First-principles data

PBEsol gives intermetallic YScAuGa [P-43m] (biaxially strained by +1.6% in the (001) plane, cell otherwise fixed) an E_strain of 5.637 meV atom⁻¹ and an average in-plane stress (tensile positive) of 2.863 GPa.
PBEsol predicts that barium lead zirconium oxide (BaPb2Zr3O9) [Amm2] (+2% [100] uniaxial strain) has an E_strain of 3.831 meV atom⁻¹ and a uniaxial normal stress (compression negative) of 4.379 GPa.
PET-OMat-S (machine-learned potential) gives beta-Si3N4 [P63/m] (-2.4% uniaxial strain along [1-100]) an E_strain of 6.086 meV atom⁻¹ and a uniaxial normal stress (compression negative) of -7.430 GPa.
PBE predicts that phenacite-type Ge3N4 (biaxially strained by +2.4% in the (0001) plane, cell otherwise fixed) has an E_strain of 17.95 meV atom⁻¹ and an average in-plane stress (tensile positive) of 8.866 GPa.
LDA gives TiZr2Ta5Si4 [Cmm2] (-3% uniaxial strain along [010]) (remark: doubtful) an E_strain of 14.16 meV atom⁻¹.
PBE gives ZnSO4 [Pnma] ((100) in-plane biaxial strain of -2%) an E_strain of 3.715 meV atom⁻¹ and an average in-plane stress (tensile positive) of -2.165 GPa.
SevenNet-0 (machine-learned potential) predicts that rutile TiO2 [P4_2/mnm] ((001) in-plane biaxial strain of +2.4%) has an E_strain of 11.17 meV atom⁻¹ and an average in-plane stress (tensile positive) of 6.692 GPa.
PBEsol gives HgAs2O6 [P-31m] ((0001) in-plane biaxial strain of +1.5%) an E_strain of 5.575 meV atom⁻¹ and an average in-plane stress (tensile positive) of 5.317 GPa.
PBEsol predicts that Hf2ZrNbO8 [P-4m2] (+1% biaxial strain in the (110) plane) has an E_strain of 2.421 meV atom⁻¹ and an average in-plane stress (tensile positive) of 3.934 GPa.
CHGNet 0.3.0 (machine-learned potential) gives platinum nickel silicide (PtNi3Si4) [Pm] (-1.5% [010] uniaxial strain) an E_strain of 0.452 meV atom⁻¹ and a uniaxial normal stress (compression negative) of -0.781 GPa.
PBE+D3(BJ) predicts that copper cadmium tin oxide (Cu2CdSnO4) [C2/m] ((001) in-plane biaxial strain of +1%) has an E_strain of 1.834 meV atom⁻¹ and an average in-plane stress (tensile positive) of 2.017 GPa.
PBE gives lanthanum yttrium oxide (LaYO3) [P3m1] (-0.75% [1-100] uniaxial strain) an E_strain of 0.076 meV atom⁻¹ and a uniaxial normal stress (compression negative) of -0.243 GPa.
PBE+D3(BJ) predicts that LuNbP2I2 [Pm] ((100) in-plane biaxial strain of +1.5%) has an E_strain of 3.322 meV atom⁻¹ and an average in-plane stress (tensile positive) of 1.398 GPa.
PBEsol gives an ultrathin sheet of Ti4SeS7 (uniaxial Δa/a0 = -1.5%, with a the shortest lattice vector) (remark: doubtful: the cells may differ in a second way, such as a distortion that only some of them made, so their differences needn't come from the stated change) an E_strain of 2.075 meV atom⁻¹ and a 2D uniaxial stress σ (positive in tension) of -1.262 N/m.
MACE-MPA-0 (machine-learned potential) gives an ultrathin sheet of Al2SeS (in-plane εxx = εyy = +1.5%) an E_strain of 3.931 meV atom⁻¹ and an avg. in-plane σ2D (tension > 0) of 1.349 N/m.
PBEsol predicts that W2MoO9 [Cmmm] (-1.5% biaxial strain in the (010) plane) (remark: doubtful) has an E_strain of 11.29 meV atom⁻¹.
PBE gives Ge2SSe3 [C2] (-0.8% [001] uniaxial strain) an E_strain of 0.117 meV atom⁻¹ and a uniaxial normal stress (compression negative) of -0.163 GPa.
PBE+D3 gives MgGeN2 [P3m1] (+1.6% strain along [0001], no Poisson relaxation) an E_strain of 2.567 meV atom⁻¹ and a uniaxial normal stress (compression negative) of 4.350 GPa.
PBEsol gives ε-Cu3Sn [Pmmn] ((001) in-plane biaxial strain of +2.4%) (remark: doubtful) an E_strain of 6.720 meV atom⁻¹.
PET-OMat-S (machine-learned potential) gives intermetallic CaGa2 [P6_3/mmc] ((0001) in-plane biaxial strain of -1%) an E_strain of 1.608 meV atom⁻¹ and an average in-plane stress (tensile positive) of -1.207 GPa.
CHGNet 0.3.0 (machine-learned potential) predicts that Ga3PAs2 [P3m1] (+2.25% shear deformation between [0001] and [1-100]) has an E_strain of 0.172 meV atom⁻¹ and a shearing stress (τ) of 0.133 GPa.
PET-OMat-S (machine-learned potential) gives Ge3Si3N8 [P-6] (+2.4% biaxial strain in the (11-20) plane) an E_strain of 15.74 meV atom⁻¹ and an average in-plane stress (tensile positive) of 8.744 GPa.
CHGNet 0.3.0 (machine-learned potential) predicts that alpha-MgSO4 (+1.8% shear deformation between [010] and [100]) has an E_strain of 0.516 meV atom⁻¹ and a shearing stress (τ) of 0.727 GPa.
MACE-MPA-0 (machine-learned potential) gives ZrTi2N2O [I4mm] ((100) in-plane biaxial strain of +0.5%) an E_strain of 0.576 meV atom⁻¹ and an average in-plane stress (tensile positive) of 1.700 GPa.